First-principles data

A free-standing (110) nanofilm (thickness 1.09 nm) of Ir (space group Fm-3m) (8 layers of atoms, upper face decorated with ordered fluorine adatoms (9.5 nm⁻²), J ∥ [001], T = 300 K) was studied in PBEsol + non-self-consistent spin-orbit coupling on rescaled r2SCAN geometries (remark: not checked against measurements; functionals differ widely on its moments; for the clean film: a lower magnetic state may have been missed), where its G_bal/G_bal,clean along the same crystal direction equals 0.809.
Within PBEsol on rescaled r2SCAN geometries, a free-standing (111) nanofilm (thickness 0.62 nm) of NiSi2 (nickel silicide) (space group Fm-3m) (6 atomic layers thick, terminated on each side by Si 0.78 Å above the next Ni plane before relaxation, ordered top-side N adsorption at 8×10¹⁴ atoms/cm², [10-1] transport at 300 K) (remark: not checked against measurements; for the clean film: a slightly lower magnetic state may exist) is found to have a G_bal/G_bal,clean along the same crystal direction of 0.649.
A free-standing (100) nanofilm (thickness 0.63 nm) of Mo (space group Im-3m) (4 layers of atoms, upper face decorated with ordered hydrogen adatoms (10.1 nm⁻²), J ∥ [011], T = 300 K) was studied in r2SCAN (remark: not checked against measurements; for the clean film: magnetic here, unlike the bulk, perhaps spuriously; for the clean film: functionals differ widely on its moments), where its G_bal/G_bal,clean along the same crystal direction equals 0.929.
Within RPBE on rescaled r2SCAN geometries, a free-standing 0.76 nm thick (100) film of Rh (space group Fm-3m) (4 atomic layers, with 6.9 Cl atoms/nm² adsorbed in an ordered layer on the top face, 300 K, current along [011]) (remark: not checked against measurements; for the clean film: functionals differ widely on its moments) is found to have a G_bal/G_bal,clean along the same crystal direction of 0.686.
Within PBEsol on rescaled r2SCAN geometries, a free-standing (110) nanofilm (thickness 2.95 nm) of RuAl intermetallic (space group Pm-3m) (14 layers of atoms, upper face decorated with ordered hydrogen adatoms (7.9 nm⁻²), J ∥ [1-10], T = 300 K) (remark: not checked against measurements; a slightly lower magnetic state may exist; for the clean film: functionals differ widely on its moments) is found to have a G_bal/G_bal,clean along the same crystal direction of 0.916.
A free-standing 0.78 nm thick (001) film of MoSi2 (space group I4/mmm) (6 atomic layers, both faces Si-terminated and cut 1.29 Å above the next Mo layer, with 9.7 Cl atoms/nm² adsorbed in an ordered layer on the top face, 300 K, current along [110]) was studied in PBEsol on rescaled r2SCAN geometries (remark: not checked against measurements; the adsorbed atoms are so close that they probably repel and overlap; for the clean film: very sensitive to the Fermi level), where its G_bal/G_bal,clean along the same crystal direction equals 1.51.